First-principles data

| Compound | Symmetry | Case | Method | Result |
|---|---|---|---|---|
| trigonal AgF2K | P-3m1 | - | DFT-LDA | lowest optical phonon at the zone centre (negative if imaginary) 76.46 cm⁻¹ |
| tetragonal MoNTi | I41md | -1.2% axial strain in the [100] direction | DFT (PBE) | density of states within about 0.2 eV of the Fermi level 0.829 states/eV per atom; energy relative to the unstrained cell 1.319 meV/atom; uniaxial stress, positive in tension -2.565 GPa |